Computed values

* (010)-oriented AlBN$_2$ surface [Cm], slab thickness = 6.7 Å: DFT-LDA (remark: doubtful: it includes the strain energy of another functional's geometry) γ$_{surf}$ 2.36 J m-2
* Mn3Sn [P63/mmc], (0001) surface, 8.5 Å film: GGA-PBEsol γ$_{surf}$ 1.90 J m-2
* (11-20)-oriented TiTaC$_2$ surface [R-3m], slab thickness = 4.6 Å: GGA-PBEsol γ$_{surf}$ 4.00 J m-2
* hexagonal WSi2 [P6422], (0001) surface, 8.9 Å film: rVV10 (remark: doubtful: it includes the strain energy of another functional's geometry) γ$_{surf}$ 2.07 J m-2
* silver diphosphide (AgP$_2$) [P2$_1$/c], (001)-oriented surface, slab thickness = 18.1 Å: GGA-PBE γ$_{surf}$ 0.91 J m-2
* (11-20)-oriented GaAl$_2$As$_3$ surface [P3m1], slab thickness = 8.0 Å: GGA-PBE (remark: doubtful: it includes the strain energy of another functional's geometry) γ$_{surf}$ 0.65 J m-2
* (001)-oriented rock-salt nickel(II) oxide surface, slab thickness = 8.4 Å: SevenNet-l3i5 (machine-learned potential) (remark: not the ground state) γ$_{surf}$ 1.25 J m-2
* (11-20)-oriented CuPt-ordered In$_{0.5}$Ga$_{0.5}$P surface, slab thickness = 8.1 Å: GGA-PBE γ$_{surf}$ 0.58 J m-2
* (11-20)-oriented HfWN$_2$ surface [P-6m2], slab thickness = 5.8 Å: revPBE (remark: doubtful: it includes the strain energy of another functional's geometry) γ$_{surf}$ 2.33 J m-2
* (100)-oriented R-niobium(V) oxide surface, slab thickness = 6.4 Å: RPBE (remark: doubtful: it includes the strain energy of another functional's geometry) γ$_{surf}$ 0.42 J m-2
* (110)-oriented monoclinic cobalt monogermanide surface [C2/m], slab thickness = 10.7 Å: PET-OMat-S (machine-learned potential) γ$_{surf}$ 1.45 J m-2
* (11-20)-oriented WC-type niobium nitride surface, slab thickness = 7.3 Å: GGA-PBEsol γ$_{surf}$ 3.21 J m-2
* (110)-oriented Heusler MnNi$_2$Sb surface [Fm-3m], slab thickness = 4.2 Å: DFT-LDA (remark: doubtful: it includes the strain energy of another functional's geometry) γ$_{surf}$ 1.43 J m-2
* (11-20)-oriented CoNiSi$_4$ surface [R-3m], slab thickness = 5.7 Å: GGA-PBEsol γ$_{surf}$ 1.85 J m-2
* (10-10)-oriented MgAl surface [R-3m], slab thickness = 5.3 Å: DFT-LDA (remark: doubtful: it includes the strain energy of another functional's geometry) γ$_{surf}$ 0.91 J m-2
* wurtzite InAs [P63mc], (10-10) surface, 3.7 Å film: GGA-PBEsol γ$_{surf}$ 0.42 J m-2; vs lab value: InAs (F-43m): surface energy 0.43 J/m² (single crystal, (110) face, indentation)
* (110)-oriented L10 PdAu surface, slab thickness = 8.0 Å: EAM (force field) γ$_{surf}$ 1.32 J m-2
* (110)-oriented PtNiGeSi surface [P4mm], slab thickness = 4.7 Å: PET-OMat-S (machine-learned potential) γ$_{surf}$ 0.52 J m-2
* (001)-oriented Fe$_3$Co$_2$ surface [I4/mmm], slab thickness = 14.1 Å: GGA-PBEsol γ$_{surf}$ 2.94 J m-2
* (010)-oriented NiCuAl$_2$ surface [Cm], slab thickness = 7.3 Å: GGA-PBE γ$_{surf}$ 1.66 J m-2
* (100)-oriented BaCu$_2$As$_2$ surface [I4/mmm], slab thickness = 6.3 Å: rev-vdW-DF2 (remark: doubtful: it includes the strain energy of another functional's geometry) γ$_{surf}$ 0.92 J m-2
* Pb2SnSSe2 [P3m1], (11-20) surface, 4.3 Å film: DFT-LDA (remark: doubtful: it includes the strain energy of another functional's geometry) γ$_{surf}$ 0.32 J m-2
* Ta2Si [I4/mcm], (101) surface, 5.9 Å film: DFT-LDA (remark: doubtful: it includes the strain energy of another functional's geometry) γ$_{surf}$ 3.08 J m-2
* (100)-oriented ordered NiGe$_{0.5}$Si$_{0.5}$ surface [Pmn2$_1$], slab thickness = 8.5 Å: SevenNet-0 (machine-learned potential) γ$_{surf}$ 1.27 J m-2